Simulation summary

When gaseous Y(SiH3)3 (name: tris(silyl)yttrium) is calculated with ωB97X-D3(BJ), the distance between the central Y atom and a coordinating Si atom is 2.857 Å and the angle subtended at Y by two Si atoms is 118 degrees. We ran PBE0-D3(BJ)//ωB97X-D3(BJ) on the process e⁻ + Mo(CO)5(N2) → Mo(CO)5⁻ + N2 (DEA, gas phase) (remark: not checked against measurements) and found that its thermodynamic energy threshold E$_{thr}$ at 0 K is -1.13 eV. We ran vdW-DF2 on EtI adsorbed on Mo(110), with half a layer of O in threefold hollows (2×1) (coverage 0.89 per nm², intact) (remark: not checked against measurements) and found that its E$_{ad}$ (negative values indicate attraction to the surface) is -0.64 eV. When gaseous AlF3(CO) (name: carbonyltrifluoroaluminium) is calculated with PBE0-D3(BJ)//ωB97X-D3(BJ) (remark: not checked against measurements; DFT may falsely share the charge between the ion's pieces), the IE_ad (cation made up of loosely associated fragments) is 12.62 eV. We ran ωB97M-V//ωB97X-D3(BJ) on electron-impact cracking of TaOF$_{2}$ gas to TaF$_{2}$⁺ + O + 2e⁻ (remark: not checked against measurements) and found that its thermodynamic energy threshold E$_{thr}$ at 0 K is 15.93 eV. When the reaction Ru(cymene)(chd)* → Ru(cyclo[C(C(CH3)2)CHCHC(CH3)CHCH])(chd)* + H* on Ru(0001) precovered with 5.7 NH per nm² (1.59 nm² cell, chd: 1,3-cyclohexadiene, cymene: p-cymene) is calculated with harmonic transition-state theory on rev-vdW-DF2 (remark: this method missed its lab check on clean surfaces' barriers; the barrier may be too high, as the path starts above the reactants' lowest state; any barrier to entering the layer is left out; may be too fast, as any rise to the separated fragments isn't counted), the decadic logarithm of the reactive sticking coefficient at 300 °C in the absence of blocking by the layer is -1.0. We ran r2SCAN on 2:1:2 amorphous In-Ga-Zn oxide (In:Ga:Zn atomic ratio) (remark: a learned potential made the glass) and found that its mean bond length between In and O is 2.177 Å, its mean bond length between Ga and O is 1.895 Å, its mean bond length between Zn and O is 2.011 Å, its average coordination number of In is 5.41, its average coordination number of Ga is 4.38 and its average coordination number of Zn is 4.22. When Al(N(CH3)2)2I adsorbed on Al/Sc-terminated Al3Sc(111) is calculated with rev-vdW-DF2 (remark: some starts fell apart, so it may be short-lived), the shortest Al_ads–Al_surf distance is 2.71 Å, the smallest bond length between Al of the adsorbate and Sc of the surface is 2.94 Å, the smallest bond length between N of the adsorbate and Sc of the surface is 2.39 Å, the smallest bond length between N of the adsorbate and Al of the surface is 2.11 Å, the maximum Al–N bond distance in the adsorbate is 1.94 Å and the C–N bond distance in the adsorbate is 1.48 Å. We ran r²SCAN+rVV10 on the reaction [CH3O]* + Ru(EtCp)2 → EtCp* + [CH3O]Ru(EtCp) (Ru(EtCp)2 = bis(ethylcyclopentadienyl)ruthenium) at a full inhibitor layer of trimethoxy(propyl)silane (bound by Si(nPr)(OMe)3 → SiC5H13O2* + CH3O*; 1.7 per nm²), less one molecule per cell, on clean TiN(100) surface (1.78 nm² cell) (remark: not checked against measurements; an unconfirmed saddle; its electronic state is in doubt) and found that its ΔE$_{TS}$ (vs. separated reactants) is 1.43 eV and its ΔE‡ (from the adsorbed state) is 2.51 eV. When an extra Al atom in porous organosilicate glass (SiCOH) with two methyl groups to three Si (charge +1, Fermi level at mid-gap, mean over cells' lowest sites) is calculated with r2SCAN (remark: not checked against measurements; the glass is a bond-switching model), the dissolution energy relative to bulk Al is 0.84 eV and the solution energy referenced to the isolated Al atom is -2.75 eV. When a Hf atom (bonded to 7 O at 2.04 to 2.29 Å; 2.5 Å from the defect's centre; 1.4 Å into the orthorhombic Hf0.5Zr0.5O2 from the interface) at an O vacancy (charge +2; 0.7 Å into the amorphous SiO2 from the interface) in a stack of orthorhombic Hf$_{0.5}$Zr$_{0.5}$O$_{2}$(100) slab supported on non-crystalline SiO$_{2}$ is calculated with r²SCAN ΔSCF on HSE06 geometries (remark: atoms' shifts narrowly missed their lab check; one small model of the interface; the alloy is an ordered stand-in; atoms move off their sites; the frozen core made Hf's shifts 21% too large in test molecules), the Hf 4f core-level shift (CLS) referenced to the same atom in the defect-free cell is 0.29 eV. We ran HSE06 on a vacancy–vacancy defect pair ($\mathrm{Va_{O}}$–$\mathrm{Va_{Al}}$) in θ-Al$_{2}$O$_{3}$ (charge -2, spin 1/2, on the Al site with 4 O at a mean 1.77 Å and the O site with 3 Al at a mean 1.83 Å, about Cs symmetry, nucleus: Al with 6 O at 1.84 to 1.96 Å, part of the defect, 4.75 Å from the atom with the most spin) and found that its ²⁷Al nuclear quadrupole coupling constant (NQCC) is 5.29 MHz, its quadrupolar asymmetry parameter η$_{Q}$ is 0.68 and its Voronoi spin population of the atom is 0.000 electrons.